{"compound": "monoclinic Pd2Pt3Mg2", "space_group": "C2/m", "system": "Cu replacing Pt (next to 3 Mg, 5 Pd and 4 Pt), 1 of 12 replaced", "method": "PBEsol", "lattice constant a [Å]": 8.560, "lattice constant b [Å]": 3.985, "lattice constant c [Å]": 6.256, "mean distance from the doped site to its 12 nearest neighbours [Å]": 2.736, "change in volume per atom [%]": -0.681}
{"compound": "trigonal zirconium molybdate", "space_group": "P-3m1", "system": "Pd replacing Mo, 16.7% Pd-doped", "method": "HSE06+D3", "lattice constant a [Å]": 5.822, "lattice constant c [Å]": 6.233, "mean distance from the doped site to its 4 nearest neighbours [Å]": 1.778, "change in volume per atom [%]": 1.033}
{"compound": "Cd3ZnSe2Te2", "space_group": "Amm2", "method": "r2SCAN", "lattice constant a [Å]": 4.390, "lattice constant b [Å]": 8.866, "lattice constant c [Å]": 12.45}
{"compound": "La6Sc3PdIr11Sb9", "space_group": "C222", "method": "r2SCAN", "lattice constant a [Å]": 6.180, "lattice constant b [Å]": 18.73, "lattice constant c [Å]": 11.24}
{"compound": "hexagonal Ga6Pt4Ca", "space_group": "P-6m2", "method": "r2SCAN", "lattice constant a [Å]": 7.420, "lattice constant c [Å]": 3.924}
{"compound": "cubic AlCr3", "space_group": "Pm-3n", "method": "r2SCAN", "lattice constant a [Å]": 4.562}
{"compound": "CaAuAs", "space_group": "P63mc", "method": "PBEsol", "lattice constant a [Å]": 4.401, "lattice constant c [Å]": 7.801, "density [g/cm³]": 7.918, "mean distance to the nearest neighbour [Å]": 2.742, "shortest distance between two atoms [Å]": 2.553}
{"compound": "trigonal Cr2YO6", "space_group": "P-31m", "system": "Mn replacing Cr, 1 of 6 replaced", "method": "r2SCAN", "lattice constant a [Å]": 4.924, "lattice constant c [Å]": 4.814, "mean distance from the doped site to its 6 nearest neighbours [Å]": 1.873, "change in volume per atom [%]": -0.097}
{"compound": "triclinic MoTiZr2C4", "space_group": "P-1", "system": "Ge replacing C (next to 2 Mo, 1 Ti and 3 Zr), 1 of 16 replaced", "method": "r2SCAN", "lattice constant a [Å]": 3.265, "lattice constant b [Å]": 5.598, "lattice constant c [Å]": 5.584, "mean distance from the doped site to its 6 nearest neighbours [Å]": 2.522, "change in volume per atom [%]": 4.071}
{"compound": "hexagonal magnesium silicide", "space_group": "P-62m", "method": "r2SCAN", "lattice constant a [Å]": 7.025, "lattice constant c [Å]": 4.098, "density [g/cm³]": 2.182, "mean distance to the nearest neighbour [Å]": 2.730, "shortest distance between two atoms [Å]": 2.656, "measured": "Mg2Si (Fm-3m): density = 1.94 g/cm³ (300 K)"}
{"compound": "tetragonal Cu2Ca3", "space_group": "P4/mbm", "system": "Na replacing Ca (6-fold site), 1 of 18 replaced", "method": "r2SCAN", "lattice constant a [Å]": 7.691, "lattice constant c [Å]": 4.404, "mean distance from the doped site to its 6 nearest neighbours [Å]": 3.232, "change in volume per atom [%]": -0.450}
{"compound": "rhombohedral AlBiO3", "space_group": "R3c", "system": "vanadium replacing Al, 25% V-doped", "method": "r2SCAN", "lattice constant a [Å]": 5.425, "lattice constant c [Å]": 13.46, "mean distance from the doped site to its 6 nearest neighbours [Å]": 2.008, "change in volume per atom [%]": 2.770}
{"compound": "orthorhombic Cs2SiF2Br2Cl2", "space_group": "Fmmm", "method": "HSE06", "lattice constant a [Å]": 10.29, "lattice constant b [Å]": 10.21, "lattice constant c [Å]": 10.79, "density [g/cm³]": 3.295, "mean distance to the nearest neighbour [Å]": 2.401, "mean distance from Cs to its 12 nearest neighbours [Å]": 3.736}
{"compound": "Sc2Bi3SbTe9", "space_group": "P1", "method": "r²SCAN+D3(BJ)", "lattice constant a [Å]": 4.267, "lattice constant b [Å]": 10.68, "lattice constant c [Å]": 11.35}
{"compound": "orthorhombic yttrium orthoaluminate", "space_group": "Pnma", "system": "Ca replacing Y, 1 of 8 replaced", "method": "r2SCAN", "lattice constant a [Å]": 5.317, "lattice constant b [Å]": 7.377, "lattice constant c [Å]": 5.190, "mean distance from the doped site to its 8 nearest neighbours [Å]": 2.465, "change in volume per atom [%]": 0.029}
{"compound": "trigonal ordered In0.25Al0.75P0.25As0.75", "space_group": "P3m1", "method": "r2SCAN", "lattice constant a [Å]": 4.039, "lattice constant c [Å]": 13.34}